With r²SCAN+U, we obtain for Cs2Co2PaO6 (P21/m) a hole effective mass along b of 1.5 m0. With r2SCAN, we obtain for Ba2Fe2OSe2F2 (I4/mmm) a Néel temperature of 93 K, a mean-field critical temperature of 267 K, a paramagnetic Curie temperature θp of -130 K, an energy width of the spin-wave spectrum of 45 meV and a max. magnon speed of 15 km s⁻¹. Calculations on NiFeS4 (P21/c) with r2SCAN yield a rigidity modulus of 101 GPa, an elastic modulus of 235 GPa, a Poisson ratio (ν) of 0.16, a crystal density of 4.74 g/cc, a K of 116 GPa and a universal elastic anisotropy (AU) of 0.13. With r2SCAN, we obtain for CaAuInGa (C2/m) a V/N of 21.6 Å3/atom.